KGdS2 (potassium gadolinium sulfide) in R-3m, (11-20)-oriented surface, film 4.0 angstroms in thickness | PBEsol | magnetic moment: 1.75 μ_B/atom
In3Al2P5 (indium aluminum phosphide) in C2/m, Cd_Al center, 1/6 substitution | PET-OMAD-S (machine-learned potential) | substitution energy E_sub: 1.08 eV